We ran HSE06@PBE on Ge5SiN8 (F-43m) (+2% biaxial strain in the (111) plane) and found that its computed VBM–CBM gap is 2.69 eV. When Sn3Ge4Te7 (C2/m) (+3% biaxial strain in the (010) plane, other dimensions held) is calculated with r2SCAN (remark: doubtful: the gap is so narrow that the bands may be crossed or inverted), the computed VBM–CBM gap is 0.14 eV. When MnFePtNi (P3m1) is calculated with PBEsol (remark: doubtful), the computed VBM–CBM gap is 0.00 eV. When SnSi4C5 (P3m1) (+1.5% biaxial strain in the (0001) plane, other dimensions held) is calculated with HSE06@PBE, the computed VBM–CBM gap is 1.86 eV. We ran r2SCAN+rVV10 on HfTiVN3 (I4mm) (+2.4% biaxial strain in the (001) plane) and found that its computed VBM–CBM gap is 0.00 eV. We ran PBE on a free-standing 2D crystal of GeS2 (-0.8% biaxial strain in its plane) and found that its computed VBM–CBM gap is 1.41 eV. When RbLiMgF4 (P4/mmm) (at 4 GPa) is calculated with WC, the computed VBM–CBM gap is 5.85 eV. Measurements on unstrained HfO2 (monoclinic, P21/c) find a band gap of 5.7 eV. When monoclinic HfO2 (P21/c) (+1% biaxial strain in the (001) plane) is calculated with mBJ, the computed VBM–CBM gap is 5.56 eV.